First-principles data

formula, space group, method, theoretical bandgap [eV]
ordered MnBr₀.₅Cl₁.₅, "C2/m, #12", DFT-HSE06, 4.28
Fe₃ZnGe, "R3̄m, #166", DFT-r2SCAN, 0.00
KCeS2, R-3m, GW (G0W0 from HSE06), 2.06
Ba₄CaCu₂Cr₄F₂₈, "C2, #5", DFT-HSE06, 1.38
Ba₂AuZn₃Sn₄, "P4̄m2, #115", DFT-r2SCAN, 0.00
CsRb₂CrH₆, "Fm3̄m, #225", DFT-r2SCAN, 2.85
Cs₂Cu₃CoF₁₂, "C2/m, #12", DFT-HSE06, 0.12
ZnCrO₄, "Cmcm, #63", DFT-HSE06, 3.38